Computed values

At the rev-vdW-DF2 level, CH₃O on Mo(321) at an initial Cp coverage of 2.4 nm⁻² (in-plane cell area 1.67 nm²) (remark: the layer has a lower arrangement that the search missed) shows a minimum bond length from adsorbed-species oxygen to surface molybdenum of 2.11 Å, a longest C–H bond in the adsorbed species of 1.11 Å and a length of the C–O bond in the adsorbed state of 1.43 Å.